Calculated properties

Task: estimate the DFT (PBEsol) result for a bismuth substitutional on chromium ($\mathrm{Bi_{Cr}}$) (site 2 of 2) in Cr$_2$MoVO$_6$ (R3, No. 146) (on 1 of 8 sublattice sites).
Answer: substitution energy 4.5 eV

Q: What does DFT (PBEsol) give for a germanium substitutional on carbon ($\mathrm{Ge_{C}}$) in CsPbCO$_3$F (P$\bar{6}$m2, No. 187) (on 1 of 6 sublattice sites) (remark: doubtful: the cell's symmetry or starting geometry may have kept it from a lower structure)?
A: The substitution energy is 2.0 eV.

Q: What does DFT (PBEsol) give for a calcium substitutional on strontium ($\mathrm{Ca_{Sr}}$) in SrPdSb (I4$_1$md, No. 109) (on 1 of 10 sublattice sites)?
A: The substitution energy is 0.2 eV.

Task: estimate the optPBE-vdW result for a scandium substitutional on tantalum ($\mathrm{Sc_{Ta}}$) (site 1 of 2) in TiTa$_2$NbC$_4$ (P4mm, No. 99) (on 1 of 8 sublattice sites) (remark: doubtful).
Answer: substitution energy -0.7 eV

Q: What does DFT (PBEsol) give for a nitrogen substitutional on phosphorus ($\mathrm{N_{P}}$) (site 3 of 5) in ordered In$_{0.75}$Al$_{0.25}$P$_{0.625}$As$_{0.375}$ (P1, No. 1) (on 1 of 10 sublattice sites)?
A: The substitution energy is 1.1 eV.

Task: estimate the r2SCAN+SOC result for a copper substitutional on silver ($\mathrm{Cu_{Ag}}$) in chalcopyrite AGSe (on 1 of 10 sublattice sites) (remark: doubtful: it includes the strain energy of another functional's geometry).
Answer: substitution energy 0.0 eV

Task: estimate the TM result for a lead substitutional on indium ($\mathrm{Pb_{In}}$) (6-fold site) in CsIn$_3$ (F222, No. 22) (on 1 of 18 sublattice sites) (remark: doubtful: it includes the strain energy of another functional's geometry).
Answer: substitution energy 0.4 eV

Task: estimate the DFT (PBEsol) result for an aluminum substitutional on indium ($\mathrm{Al_{In}}$) in Sr$_5$InGe$_2$ (Fmmm, No. 69) (on 1 of 4 sublattice sites).
Answer: substitution energy 0.8 eV

Task: estimate the DFT (PBEsol) result for an yttrium substitutional on strontium ($\mathrm{Y_{Sr}}$) in strontium stannate (Imma, No. 74) (on 1 of 6 sublattice sites).
Answer: substitution energy -0.6 eV

Task: estimate the BEEF-vdW result for a lead substitutional on vanadium ($\mathrm{Pb_{V}}$) in L12 VCo$_3$ (on 1 of 8 sublattice sites).
Answer: substitution energy 3.0 eV

Q: What does DFT (PBEsol) give for a lithium substitutional on silver ($\mathrm{Li_{Ag}}$) (13-fold site) in BaMg$_2$Ag$_4$Zn (R$\bar{3}$m, No. 166) (on 1 of 16 sublattice sites)?
A: The substitution energy is 0.0 eV.

Task: estimate the optB88-vdW result for an antimony substitutional on tin ($\mathrm{Sb_{Sn}}$) in ordered Sn$_{0.25}$Ge$_{0.75}$Se$_{0.75}$Te$_{0.25}$ (R3m, No. 160) (on 1 of 4 sublattice sites) (remark: doubtful: it includes the strain energy of another functional's geometry).
Answer: substitution energy 1.2 eV